Simulation summary

Ta2Mo2CN in P-3m1 / r²SCAN / atomic volume: 13.1 A^3/atom
MgZr2Au3 in P4/mmm, lattice fixed to that of MgTi2Au3 / SevenNet-l3i5 (machine-learned potential) (remark: doubtful: it relaxed to a cell whose proportions differ from the given one's by over 8%; without LO-TO splitting) / top zone-centre optical mode: 271 cm⁻¹